- GaEt3 adsorbed on Si(110), with one H on each top Si atom, not dissociated, surface concentration 0.80E14 cm-2: rev-vdW-DF2//r2SCAN+rVV10 (remark: not checked against measurements) adsorption energy (negative if bound) -0.57 eV